Computed values

crystal & symmetry & case & functional & result \\
\hline
ZnTi3N & P63/mmc, hexagonal & (10-10)-oriented surface, 4.9 Å thin film & PBEsol & average DOS within approximately ±0.2 eV of the Fermi level 1.341 states/eV per atom \\
NiCu & I41/amd & (001) surface, 5.2 Å film & PBEsol & average DOS within approximately ±0.2 eV of the Fermi level 1.468 states/eV per atom; spin polarisation of the electronic states near the Fermi level -65.61 %; largest atomic spin magnetic moment 0.509 μB \\
CoGe & Pnma, orthorhombic & - & BEEF-vdW & average DOS within approximately ±0.2 eV of the Fermi level 0.775 states/eV per atom \\
PtY3Mg3Si2 & P-62m, hexagonal & - & PBEsol & average DOS within approximately ±0.2 eV of the Fermi level 0.416 states/eV per atom; polycrystalline shear modulus in the Voigt-Reuss-Hill approximation 54.79 GPa; isotropic Young's modulus in the Voigt–Reuss–Hill (VRH) scheme 134.5 GPa; elastic stiffness coefficient c11 142.4 GPa; elastic stiffness coefficient c12 39.20 GPa; elastic stiffness coefficient c13 61.75 GPa \\